orthorhombic Nb$_{2}$TiGe$_{6}$ (001) surface [C222], slab thickness = 6.8 Å
functional: r²SCAN
specific surface energy: 1.93 J m⁻²

cubic CoRhV$_{6}$ [Pm-3], neutral Co$_{V}$ center, 32-atom host supercell, chemical potentials taken from the elemental phases
functional: MACE-MPA-0 (machine-learned potential)
E$_{form}$: 0.32 eV

tetragonal Zn$_{3}$Pt$_{12}$Nb [P4/mmm], neutral N$_{i}$ center, 32-atom host supercell, chemical potentials taken from the elemental phases
functional: PET-MAD-S 1.6 (machine-learned potential)
E$_{form}$: 2.24 eV

SrPdP [I41md]
functional: r²SCAN
density of states within about 0.2 eV of the Fermi energy: 0.424 states/eV per atom

cubic Al$_{2}$Mo$_{3}$C [P4$_{1}$32]
functional: rev-vdW-DF2
remark: doubtful: it includes the strain energy of another functional's geometry
formation energy: -0.20 eV per atom

tetragonal Pt$_{3}$YAs (100) surface [I4mm], slab thickness = 6.0 Å
functional: LDA
vacuum work function: 4.47 eV

monoclinic FeSc$_{5}$ (100) surface [C2/m], slab thickness = 20.4 Å
functional: HSE06
vacuum work function: 3.06 eV

tetragonal Al$_{4}$RhRu$_{3}$ [I4/mmm], neutral V$_{Rh}$ center, 40-atom host supercell, chemical potentials taken from the elemental phases
functional: PET-OMAD-S (machine-learned potential)
E$_{form}$: 2.66 eV

rhombohedral NaHS (11-20) surface [R3m], slab thickness = 15.5 Å
functional: r²SCAN+D4
IP: 5.65 eV

hexagonal RuTa$_{2}$N$_{3}$ [P-62m]
functional: PBEsol
elastic constant C$_{33}$: 756.1 GPa
elastic constant C$_{44}$: 97.78 GPa
Hill-averaged Poisson ratio: 0.367
longitudinal sound speed in the polycrystalline material: 6.017 km s⁻¹
v$_{t}$ (polycrystal): 2.758 km s⁻¹
Debye characteristic temperature from elastic data: 417.7 K

trigonal AlPd$_{6}$La$_{2}$ [P-3m1]
functional: MS-B86bl
density of states within about 0.4 eV of the Fermi energy: 0.290 states/eV per atom

tetragonal MoSc$_{2}$O$_{6}$ (001) surface [P4$_{2}$/mnm], slab thickness = 4.6 Å
functional: SCAN+rVV10
conduction band minimum below the vacuum level: 2.39 eV

trigonal PdIrCs$_{2}$O$_{6}$ [P-3m1], neutral V$_{O}$ center, 30-atom host supercell, chemical potentials taken from the elemental phases
functional: SevenNet-l3i5 (machine-learned potential)
remark: not the ground state
E$_{form}$: 0.95 eV

orthorhombic NiPd$_{5}$GeSi$_{2}$ [Amm2]
functional: r²SCAN
density of states within about 0.2 eV of the Fermi energy: 0.209 states/eV per atom

monoclinic NiCoHf$_{2}$Si$_{4}$ [Pm]
functional: r²SCAN
lattice constant a: 5.141 Å
lattice parameter b: 3.823 Å
c: 6.134 Å
crystallographic density D$_{x}$: 8.867 g/cm³
⟨d$_{NN}$⟩: 2.431 Å
average distance from Si to its 3 nearest neighbors: 2.362 Å

tetragonal ordered HfSi$_{0.5}$Ge$_{0.5}$O$_{4}$ [I-4m2]
functional: SOGGA
average volume per atom: 11.1 A^3/atom

tetragonal ordered PbSnTe$_{0.5}$S$_{1.5}$ [P4/mmm]
functional: PBEsol
elastic constant C$_{44}$: 16.67 GPa
highest Γ-point phonon frequency of the simulation cell: 135.8 cm-1
Hill-averaged Poisson ratio: 0.276
longitudinal sound speed in the polycrystalline material: 3.776 km s⁻¹
v$_{t}$ (polycrystal): 2.102 km s⁻¹
Debye characteristic temperature from elastic data: 232.7 K

rhombohedral PbLi$_{2}$Na$_{2}$Sb$_{2}$ [R-3m]
functional: MS2
remark: doubtful: it includes the strain energy of another functional's geometry
formation energy: -0.42 eV per atom

monoclinic ordered SrS$_{0.8}$Se$_{0.2}$ (100) surface [C2/m], slab thickness = 12.3 Å
functional: HSEsol
calculated band gap: 1.68 eV

tetragonal NiRu$_{2}$Hf$_{3}$ (110) surface [P4/mmm], slab thickness = 6.8 Å
functional: HSE06
vacuum work function: 4.27 eV

trigonal Nb$_{2}$HfC$_{3}$ [P-3m1], Ti$_{Nb}$ center, 1 in every 8 substituted
functional: r²SCAN
lattice constant a: 3.198 Å
c: 7.825 Å
mean dopant–neighbour distance over the 6 closest atoms: 2.229 Å
per-atom volume change ΔV/V$_{0}$: -0.719 %

Mo4AlGeC2 [P-6m2], Sb substituting for Ge, 1 in 4
functional: r²SCAN
density of states within about 0.4 eV of the Fermi energy: 0.576 states/eV per atom

rhombohedral PtMg$_{2}$Sr (11-20) surface [R3m], slab thickness = 11.5 Å
functional: PBEsol
remark: doubtful
density of states within about 0.2 eV of the Fermi energy: 0.484 states/eV per atom

Y3Cu4Zn2 [C2/m], (110) surface, 15.5 Å film
functional: HISS
vacuum work function: 3.54 eV

monoclinic ordered Sn$_{0.5}$Ge$_{0.5}$O$_{2}$ [C2/m], neutral V$_{Ge}$ center, 36 atoms per supercell
functional: r²SCAN
remark: doubtful
calculated largest E$_{g}$ near the Fermi energy: 1.595 eV

monoclinic HfPd$_{3}$Co$_{3}$Ge$_{4}$ [Pm]
functional: AM05
calculated band gap: 0.00 eV

tetragonal CrW (001) surface [P4/nmm], slab thickness = 12.0 Å
functional: MS-PBEl
density of states within about 0.2 eV of the Fermi energy: 1.001 states/eV per atom

Au3CuIn [Pmmn], (100) surface, 8.3 Å film
functional: r²SCAN+SOC
specific surface energy: 0.92 J m⁻²

LaIn2BiSe4 [P2/m], S substituting for Se (next to 2 Bi, 3 In and 1 La), 1 in 16
functional: PBEsol
substitution energy E$_{sub}$: -0.06 eV

SnSi4C2Ge3 [Imm2]
functional: LDA
remark: doubtful
density of states within about 0.2 eV of the Fermi energy: 0.132 states/eV per atom

Mg2VO4 [Fd-3m], Na substituting for Mg, 1 in 8
functional: optB86b-vdW+U
density of states within about 0.4 eV of the Fermi energy: 0.186 states/eV per atom
electron spin polarization in an energy window around E$_{F}$: 100 %
total spin magnetic moment of the cell: 3 Bohr magnetons
largest atomic spin magnetic moment: 0.955 Bohr magnetons

cinnabar (HgS), As$_{Hg}$ center, 8.33% As-doped
functional: rVV10
calculated largest E$_{g}$ near the Fermi energy: 1.066 eV
calculated energy gap between occupied and unoccupied states: 0.000 eV
experiment: undoped HgS (red HgS, P3121): band gap = 2.1 eV